crystal; symmetry; method; electronic density of states near the Fermi level (within about 0.4 eV) [states/eV per atom]; spin polarization near the Fermi level [%]; highest spin moment of any atom [Bohr magnetons]
inverse Heusler Fe2CoSi; F-43m; r2SCAN meta-GGA; 0.498; 6.20; 2.793